- AlMe2Cl adsorbed on α-cristobalite SiO2(101) with 4.9 Si-CH3 per nm², coverage 0.61 per nm², intact: r2SCAN+rVV10 (remark: not checked against measurements; counts from the monomer, though the vapour can be largely dimers) adsorption energy (negative if bound) -0.45 eV